| Formula | Symmetry | Case | Theory | Remark | Formation energy [eV per atom] |
|---|---|---|---|---|---|
| TaRuSi | P-6m2 | - | PBEsol | - | -0.57 |
| V5Pd | P4/mmm | - | LDA | doubtful: it includes the strain energy of another functional's geometry | -0.08 |
| BaSrCaSnO | Pmmm | 3 + 3 superlattice | MACE-MPA-0+D3(BJ) (machine-learned potential) | - | -1.61 |
| Zr2CuAs2 | P63/mmc | - | MS2 | doubtful: it includes the strain energy of another functional's geometry | -0.89 |